Simulation summary

hexagonal InGaO3, beryllium on the indium site, 1 in 6 by DD-PBE0 → theoretical max. energy gap near E_F 2.617 eV, theoretical highest occupied to lowest unoccupied eigenvalue gap 0.904 eV, net magnetic moment of the simulation cell (spin only) 1 Bohr magnetons, maximum local spin moment 0.352 Bohr magnetons; vs experimental value: undoped InGaO3 (β-Ga2O3 type, C2/m): band gap 3.3 eV (approximate)
Ba3CaTe4 (P2/c), neutral vacancy on the barium sublattice (site 2 of 3), 32-atom cell by HSE06 → theoretical max. energy gap near E_F 2.229 eV, theoretical highest occupied to lowest unoccupied eigenvalue gap 0.000 eV
MgSc2HfO6 (R3) by r2SCAN → theoretical max. energy gap near E_F 5.140 eV, theoretical highest occupied to lowest unoccupied eigenvalue gap 5.140 eV
Ca2RuH6 (Fm-3m), lithium on the calcium site, 1 in 8 by RS-DDH (remark: doubtful: the run may have ended in a false, metastable or unconverged electronic or spin state) → theoretical max. energy gap near E_F 2.919 eV, theoretical highest occupied to lowest unoccupied eigenvalue gap 0.000 eV
CoCrO4 (C2/c), Nb substituting for Cr, 1 in 6 by HSE06 (remark: doubtful: the cell isn't fully relaxed) → theoretical max. energy gap near E_F 1.458 eV, theoretical highest occupied to lowest unoccupied eigenvalue gap 0.647 eV, net magnetic moment of the simulation cell (spin only) 19 Bohr magnetons, maximum local spin moment 2.893 Bohr magnetons
Pb4S3Te (Pm), bismuth on the lead site (site 1 of 4), 1 in 16 by r2SCAN+rVV10 → theoretical max. energy gap near E_F 0.386 eV, theoretical highest occupied to lowest unoccupied eigenvalue gap 0.000 eV
FeSb4 (C2), cobalt on the iron site, 1 in 6 by HSE06 → theoretical max. energy gap near E_F 0.803 eV, theoretical highest occupied to lowest unoccupied eigenvalue gap 0.000 eV
AgCuCdSiTe4 (I-4), gallium on the cadmium site, 1 in 5 by r2SCAN → theoretical max. energy gap near E_F 0.286 eV, theoretical highest occupied to lowest unoccupied eigenvalue gap 0.000 eV
YSc2InN4 (C2/m), Lu substituting for Sc (site 2 of 3), 1 in 12 by r2SCAN+D3(BJ) → theoretical max. energy gap near E_F 1.146 eV, theoretical highest occupied to lowest unoccupied eigenvalue gap 1.146 eV
Na4Ag2PSb (Amm2) by r2SCAN+D3(BJ)-ATM → theoretical max. energy gap near E_F 0.918 eV, theoretical highest occupied to lowest unoccupied eigenvalue gap 0.918 eV
monoclinic indium germanate, arsenic on the indium site, 1 in 6 by HSE06 → theoretical max. energy gap near E_F 3.292 eV, theoretical highest occupied to lowest unoccupied eigenvalue gap 3.292 eV; vs experimental value: undoped In2Ge2O7 (C2/m): band gap 4.43 eV
LaGe2NbO8 (I-4), neutral vacancy on the niobium sublattice, 60-atom cell by HSE12 → theoretical max. energy gap near E_F 2.794 eV, theoretical highest occupied to lowest unoccupied eigenvalue gap 0.473 eV, net magnetic moment of the simulation cell (spin only) 3 Bohr magnetons, maximum local spin moment 0.609 Bohr magnetons
silicon dioxide (SiO2) (P2_12_12_1), beryllium on the silicon site (site 2 of 2), 12.5% Be by MVS → theoretical max. energy gap near E_F 6.116 eV, theoretical highest occupied to lowest unoccupied eigenvalue gap 0.105 eV; vs experimental value: undoped SiO2 (amorphous, fused silica): band gap 8.9 eV
β-SrGeP2O8, lead on the germanium site, 1 in 4 by HSEsol → theoretical max. energy gap near E_F 4.661 eV, theoretical highest occupied to lowest unoccupied eigenvalue gap 4.661 eV
silicon diselenide (SiSe2) (C2/m), tin on the selenium site, 1 in 24 by DD-RSH-CAM → theoretical max. energy gap near E_F 3.162 eV, theoretical highest occupied to lowest unoccupied eigenvalue gap 3.162 eV; vs experimental value: undoped SiSe2 (phase not stated): band gap 2.4 eV
WMo3SSe7 (Pm), antimony on the molybdenum site (site 1 of 3), 1 in 12 by DD-PBE0 → theoretical max. energy gap near E_F 0.286 eV